DFT results

| Formula | Case | Theory | Remark | Result |
|---|---|---|---|---|
| a C dangling bond (backed by three Si) near the interface of SiO2 on the polar faces of 4H-SiC (model 2) | 0.8 Å into the 4H-SiC from interface 2, the C face, (000-1), of 4H-SiC against SiO2, total charge 0, reaction: C• + H2 → C-H + H | LC-ωPBE | one path at one site in one model; the same calculation in HSE06 missed its lab check | E_a (forward) 0.99 eV; barrier height for the reverse reaction 0.93 eV; ΔE_rxn 0.06 eV |
| SiO₂ on (001)-oriented Si (structure model 4) | Si dangling bond (backed by three Si, a centre of the Pb family) near the interface, 1.3 Å into the Si from interface 1, total charge 0, reaction: Si• + H2 → Si-H + H | LC-ωPBE | one path at one site in one model; the released atom ends up bonded, not free; the same calculation in HSE06 missed its lab check | E_a (forward) 0.88 eV; barrier height for the reverse reaction 0.59 eV; ΔE_rxn 0.29 eV |
| a Ge dangling bond (backed by two Si and one Ge) near the interface of SiO2 on relaxed Si0.75Ge0.25(001) | 0.9 Å into the Si0.75Ge0.25 from interface 1, total charge +1, reaction: Ge-H + H on an anion → bare Ge + H2 | hybrid DFT (HSE06) | one path at one site in one model; the reactants have a lower arrangement; this method missed its lab check | E_a (forward) 0.32 eV; ΔE_rxn -0.12 eV |
| N-Si2 dangling bond near the polar GaN/Si₃N₄ interfaces | 3.3 Å into the amorphous Si3N4 from interface 2, the N face, (000-1), of GaN against Si3N4, total charge 0, reaction: N• + H2 → N-H + H | r²SCAN+rVV10 | one path at one site in one model; the released atom ends up bonded, not free; more than one step, with one saddle converged; not checked against measurements | E_a (forward) 0.33 eV |
| threefold-coordinated Ge atom with one dangling bond and three Ge neighbours, near the interface between GeO₂ and Ge(001) | 0.9 Å into the Ge from interface 1, total charge 0, reaction: Ge• + H2 → Ge-H + H | hybrid DFT (HSE06) | one path at one site in one model; not checked against measurements | E_a (forward) 1.47 eV; barrier height for the reverse reaction 0.04 eV; ΔE_rxn 1.43 eV |
| near-interface oxygen vacancy in a-HfO₂/a-SiO₂ | 2.0 Å into the amorphous HfO2 from interface 1, total charge 0, reaction: among the atoms of the O vacancy + H2, a step that breaks Hf-H, Hf-O, Hf-H, Hf-O, Hf-O and Hf-H and forms Hf-O, Hf-H, Hf-O, Hf-O, Hf-O, Hf-O, Hf-H, Hf-H and O-Si | HISS | one path at one site in one model; a more direct path may be much lower; may include a change elsewhere in the stack; the start differs between HSE06 and r2SCAN; not checked against measurements | E_a (forward) 0.27 eV |
| V_O near the interfaces of SiO₂ on polar-terminated GaN | 0.7 Å into the amorphous SiO2 from interface 1, the Ga face, (0001), of GaN against SiO2, total charge +2, reaction: H in the O vacancy + H on a nearby anion → the vacancy + H2 | hybrid DFT (HSE06) | one path at one site in one model; the reactants have a lower arrangement; not checked against measurements | E_a (forward) 1.68 eV; ΔE_rxn 0.72 eV |
| regular Ga-O bond near the a-HfO₂/a-InGa₃Zn₂O₈ interface | 1.6 Å into the amorphous InGa3Zn2O8 from interface 2, total charge 0, reaction: Ga-O + H2O → Ga-OH + H-O | DFT (r2SCAN) | one path at one site in one model; not checked against measurements | E_a (forward) 2.27 eV; barrier height for the reverse reaction 2.11 eV; ΔE_rxn 0.15 eV |
| defect-free O site near the all-amorphous interface of SiO₂ on InGaZnO₄ | 1.2 Å into the amorphous InGaZnO4 from interface 2, total charge +1, reaction: O-H → H on another O, sought towards the channel's middle | HISS | one path at one site in one model; not checked against measurements | E_a (forward) 0.21 eV; barrier height for the reverse reaction 0.44 eV; ΔE_rxn -0.23 eV |
| near-interface oxygen vacancy in a-Al₂O₃/a-InGaZn₄O₇ | 0.2 Å into the amorphous InGaZn4O7 from interface 2, total charge +2, reaction: H in the O vacancy + H on a nearby anion → the vacancy + H2 | HISS | one path at one site in one model; not checked against measurements | E_a (forward) 0.91 eV; barrier height for the reverse reaction 0.94 eV; ΔE_rxn -0.03 eV |
| threefold-coordinated Si atom bonded to two N and one O, close to the Si₂N₂O/Si(001) interface | 3.5 Å into the amorphous Si2N2O from interface 1, total charge 0, reaction: Si-H + H′2 → Si-H′ + HH′ | DFT (r2SCAN) | one path at one site in one model; not checked against measurements | E_a (forward) 1.94 eV; barrier height for the reverse reaction 2.55 eV; ΔE_rxn -0.62 eV |
| regular Al-O bond near the a-Al₂O₃/a-SiO₂ interface | 0.6 Å into the amorphous Al2O3 from interface 1, total charge 0, reaction: Al-O + H2 → Al-H + H-O | DFT (r2SCAN) | one path at one site in one model; not checked against measurements | E_a (forward) 2.02 eV; barrier height for the reverse reaction 0.67 eV; ΔE_rxn 1.35 eV |
| a Si dangling bond (backed by one Ge, one O and one Si) near the interface of HfO2/SiO2 on Si0.75Ge0.25(001) strained to Si | 0.6 Å into the Si0.75Ge0.25 from interface 1, the upper (001) face of Si0.75Ge0.25 against SiO2, total charge -1, reaction: Si-H → H in one of that atom's back bonds | hybrid DFT (HSE06) | one path at one site in one model; a carrier stays in the bands, so the reacting atoms have another charge; this method missed its lab check | E_a (forward) 2.22 eV |
| an N dangling bond (backed by two Si) near the interface of Si3N4 on the polar faces of Al0.25Ga0.75N | 2.7 Å into the amorphous Si3N4 from interface 1, the metal face, (0001), of Al0.25Ga0.75N against Si3N4, total charge 0, reaction: N-H → bare N + H on a nearby anion | RPBE | one path at one site in one model; not checked against measurements | E_a (forward) 0.89 eV; barrier height for the reverse reaction 0.17 eV; ΔE_rxn 0.72 eV |
| Si_2O≡Si dangling bond near the interface in Si(001)/SiO₂/HfO₂ | 0.6 Å into the Si from interface 1, the upper (001) face of Si against SiO2, total charge 0, reaction: Si• + H2 → Si-H + H | hybrid DFT (HSE06) | one path at one site in one model; the released atom ends up bonded, not free; this method missed its lab check | E_a (forward) 1.23 eV; barrier height for the reverse reaction 0.73 eV; ΔE_rxn 0.50 eV |
| As dangling bond backed by one As atom, one Ga atom and one In atom near the Al₂O₃ interface with the As-terminated (001) face of In₀.₅Ga₀.₅As | 1.4 Å into the In0.5Ga0.5As from interface 2, the lower As-terminated (001) face of In0.5Ga0.5As against Al2O3, total charge 0, reaction: As• + NH3 → As-NH2 + H | r²SCAN+rVV10 | one path at one site in one model; the bonds that change differ from those named; the released atom ends up bonded, not free; not checked against measurements | E_a (forward) 0.93 eV |
| Ga DB backed by three N atoms near the GaN(0001)/Al₂SiO₅ interface | 0.9 Å into the GaN from interface 1, the Ga face, (0001), of GaN against Al2SiO5, total charge 0, reaction: Ga• + H2 → Ga-H + H | hybrid DFT (HSE06) | one path at one site in one model; the released atom ends up bonded, not free; not checked against measurements | E_a (forward) 0.60 eV |
| V_O near the a-Al₂O₃/bixbyite-In₂O₃(001) interface | 4.8 Å into the bixbyite In2O3 from interface 2, total charge +1, reaction: H in the O vacancy → the vacancy + H on a nearby anion | DFT (r2SCAN) | one path at one site in one model; not checked against measurements | E_a (forward) 1.55 eV; barrier height for the reverse reaction 0.84 eV; ΔE_rxn 0.71 eV |
| an O vacancy near the interface of amorphous Al2O3 on amorphous In3GaZn2O8 | 2.1 Å into the amorphous Al2O3 from interface 2, total charge +1, reaction: H in the O vacancy → the vacancy + H on a nearby anion | HISS | one path at one site in one model; not checked against measurements | E_a (forward) 3.11 eV |
| defect-free O site near the all-amorphous interface of Al₂O₃ on InGa₃Zn₂O₈ | 0.8 Å into the amorphous InGa3Zn2O8 from interface 2, total charge +1, reaction: O-H → H on another O, sought towards the channel's middle | hybrid DFT (HSE06) | one path at one site in one model; an end point may not be fully relaxed; a higher saddle may be missing; the path dips below its start; the reactants have a lower arrangement; not checked against measurements | E_a (forward) 0.24 eV |
| near-interface oxygen vacancy in a-HfO₂/a-In₂O₃ | 1.0 Å into the amorphous HfO2 from interface 1, total charge +1, reaction: H in the O vacancy → the vacancy + H on a nearby anion | DFT (r2SCAN) | one path at one site in one model; not checked against measurements | E_a (forward) 1.56 eV; barrier height for the reverse reaction 1.53 eV; ΔE_rxn 0.03 eV |
| near-interface oxygen vacancy in a-HfO₂/a-Al₂O₃ | 0.9 Å into the amorphous Al2O3 from interface 1, total charge 0, reaction: the O vacancy + H2 → 2 H on its cations | r²SCAN+rVV10 | one path at one site in one model; not checked against measurements | E_a (forward) 0.16 eV |